compound  theory  result
La2Si2O7(011)/GdTaO4(001) junction  r²SCAN+rVV10  work of separation 1.08 J/m²; shortest distance across 2.20 Å; interface dipole -1.98 eV
NbSe2(0001)/TaAs2(20-1) junction  r²SCAN+rVV10  work of separation 0.610 J/m²; shortest distance across 2.64 Å; contact potential 0.536 eV
MgPSe3(0001)/cubic GaN(111)A junction  r²SCAN+rVV10  work of separation 1.18 J/m²; shortest distance across 1.67 Å; interface dipole 0.474 eV
CaF2(110)/Bi2O2Se(103) junction, fit 3  r²SCAN+rVV10  work of separation 0.553 J/m²; shortest distance across 2.28 Å; interface dipole -0.914 eV
BaO(100)/Ba2NF(10-14) junction  r²SCAN+rVV10  work of separation 0.991 J/m²; shortest distance across 2.70 Å; interface dipole -0.167 eV
Pnma BaCl2(001) on P63mc CdS(10-10)  r²SCAN+rVV10  work of separation 0.413 J/m²; shortest distance across 2.60 Å; interface dipole -1.04 eV
Ni(111) on Ti-ended Ti2SC(0001) (211 MAX structure)  r²SCAN+rVV10  work of separation 4.97 J/m²; work of adhesion (at most twice the metal's surface energy) 4.94 J/m²; spacing 2.16 Å
MgTa2O6(100)/SnO2(100) junction  r²SCAN+rVV10  work of separation 3.12 J/m²; shortest distance across 1.99 Å; interface dipole -0.536 eV